First-principles data

crystal, space group, case, functional, remark, result
Co3Ni2, I4/mmm, -, r2SCAN meta-GGA, -, mean atomic volume 10.8 Å^3/atom
Fr2AgAsCl6, Fm-3m, +1.2% biaxial strain in the (001) plane, MS-B86bl, -, strain energy 0.049 meV atom⁻¹; direction-averaged in-plane stress σip (positive for tension) 0.060 GPa
HfPt10Ta, C2/m, -2% biaxial strain in the (001) plane, r2SCAN meta-GGA, -, density of states within about 0.4 eV of the Fermi energy 0.691 states/eV per atom; direction-averaged in-plane stress σip (positive for tension) -6.484 GPa
9R-barium ruthenium trioxide, R-3m, +5.4% shear strain between [1-100] and [11-20], DFT-LDA, -, density of states within about 0.4 eV of the Fermi energy 0.602 states/eV per atom
Li2AgBiS4, I-42m, -, optB88-vdW, doubtful, CBM effective mass 0.34 m_0
CuPS3, P42/mnm, at 2 GPa, DFT (PBEsol), without LO-TO splitting, highest-frequency Γ mode without LO–TO splitting 570 cm^-1
Li2RbSb, Fm-3m, -, DFT (PBEsol), -, second-order elastic constant C44 2.98 GPa; polycrystalline Poisson's ratio ν (Hill average) 0.349
Cu2Ru, Immm, -, HSE06 hybrid DFT, -, theoretical VBM–CBM gap 0.00 eV